Computed values

| Compound | System | Theory | Remark | Result |
|---|---|---|---|---|
| a-InGaZnO (In:Ga:Zn = 1:3:6) | Zn atom (neighbours O at 1.91, 1.94, 1.96 and 2.02 Å; nearest metal Zn at 2.91 Å; 3.95 Å from the defect) at interstitial H (charge 0; as H on metal; nearest metals Zn at 1.7 Å, Zn at 1.7 Å, Zn at 2.6 Å, Zn at 3.3 Å and Ga at 3.4 Å) | LAK on r2SCAN geometries | a learned potential made the glass; the structure isn't a minimum in HSE06; the isotropic part lacks core polarization; this form is never the stable one in HSE06 | isotropic ⁶⁷Zn hyperfine coupling -16.5 MHz; principal ⁶⁷Zn hyperfine value (smallest in size) -12.7 MHz; principal ⁶⁷Zn hyperfine value (middle in size) -15.7 MHz; principal ⁶⁷Zn hyperfine value (largest in size) -21.1 MHz |
| bare Ru(0001) slab | reaction tBuCOOH → C5H9O2* + H* (by C-H scission; tBuCOOH = pivalic acid), 1.01 nm² cell, gas at 10 Pa | transition-state theory on rev-vdW-DF2//r2SCAN+rVV10 | this method missed its lab check on sticking probabilities; with estimated vibrations | log10 of the rate constant of the reaction from the adsorbed state in s⁻¹ (250 °C) 5.2 |